Simulation summary

compound & symmetry & case & expt. & method & remark & result \\
\hline
AlCdSbSe & R3m, #160 & -3% equibiaxial strain in (0001) & - & MS2 & - & volume per atom 27.5 Å^3/atom \\
SnZrSSe$_{3}$ & P3m1, #156 & at a pressure of 2 GPa & - & HSE06+D3 & - & wavenumber of the lowest-lying optical phonon at the Brillouin zone centre (negative if imaginary) 27.23 cm-1 \\
CsH$_{2}$N & Cm, #8 & - & - & HSE06 & - & volume per atom 19.7 Å^3/atom \\
Au$_{5}$Y & P$\bar{6}$2m, #189 & - & - & HISS & - & volume per atom 19.1 Å^3/atom \\
Mg$_{2}$Cd$_{3}$STe$_{4}$ & R3m, #160 & - & - & PET-OMAD-S+D3(BJ) (machine-learned potential) & - & B$_{0}$ 44 GPa \\
Zn$_{2}$Be$_{2}$Te$_{3}$Se & Pm, #6 & - & - & PBEsol & - & B$_{0}$ 58 GPa \\
Li$_{2}$RbCs$_{3}$P$_{2}$ & Pm, #6 & uniaxial [100] strain of -3% & - & HSE06 & - & computed energy gap 1.62 eV \\
B$_{3}$AlPSb$_{3}$ & R3m, #160 & - & - & PBEsol & - & B$_{0}$ 88 GPa \\
Be$_{2}$Cs$_{2}$BrCl$_{5}$ & Cm, #8 & - & - & r2SCAN & - & volumetric mass density 3.034 g/cm^3; mean nearest-neighbour (NN) spacing 2.336 Å; lattice parameter a 11.50 Å; lattice constant b 9.070 Å; unit-cell parameter c 5.680 Å; conventional-cell β 91.33 degrees \\
NbLa$_{2}$KO$_{6}$ & C2/m, #12 & under biaxial strain of +3% in the (010) plane, other dimensions fixed & - & GW (G0W0 from HSE06) & - & computed energy gap 5.82 eV \\
CuIrW & P4/nmm, #129 & - & - & OFR2 & doubtful: it includes the strain energy of another functional's geometry & formation enthalpy -0.02 eV per atom \\
B2 PdMn & - & -2% equibiaxial strain in (110) & unstrained PdMn (P4/mmm): band gap 0 eV (metallic, no gap) & PBEsol+DMFT & not the ground state & computed energy gap 0.00 eV \\